Simulation summary

Q: What does r2SCAN give for Ga5C (P-6m2, no. 187)?
A: The density is 5.71 g/cm³, the energy above competing phases is 325 meV/atom, the cohesive energy is 3.31 eV/atom and the states at Fermi level is 0.23 per eV per atom.

Q: What does r2SCAN+U+rVV10 give for BiNi3O6 (Pbcm) (remark: the magnetic order is undecided)?
A: The largest atomic moment is 1.35 μB, the magnetisation is 0.34 T, the size of the spin polarisation at Fermi level is 90 % and the lead of parallel spins over the best other order is 0.0 meV per magnetic atom.